Simulation summary

At the PBEsol on HSE06 geometries level, the Zn–vacancy pair in Si-I (charge -1, spin 1/2, about Cs symmetry, nucleus: Si with 3 Si at 2.36 to 2.40 Å and 1 Zn at 2.72 Å, 4.13 Å from the atom with the most spin, mean of 2 alike) shows a net spin on the atom (in its Voronoi cell) of 0.036 electrons. At the PBEsol on HSE06 geometries level, interstitial O next to interstitial O in monoclinic HfO2 (P21/c) (charge -1, spin 1/2, about C1 symmetry, nucleus: Hf with 8 O at 2.06 to 2.31 Å, 2.09 Å from the atom with the most spin) (remark: this charge is never the stable one) shows a net spin on the atom (in its Voronoi cell) of -0.010 electrons. According to PBEsol on HSE06 geometries, N on C's site next to P on C's site in 4H-SiC (P63mc) (4H polytype, charge +1, spin 1/2, on the hexagonal site of C and the hexagonal site of C, about C1 symmetry, nucleus: Si with 3 C at 1.86 to 1.87 Å and 1 N at 1.88 Å, 3.14 Å from the atom with the most spin) (remark: sensitive to the k-mesh) has a net spin on the atom (in its Voronoi cell) of 0.024 electrons. According to r2SCAN on HSE06 geometries, the complex formed by P at the Si position and B at the Si position in β-Si3N4 (P63/m, hexagonal) (charge +1, spin 1/2, about C1 symmetry, nucleus: Si with 4 N at 1.72 to 1.77 Å, 3.25 Å from the atom with the most spin) has a net spin on the atom (in its Voronoi cell) of 0.000 electrons.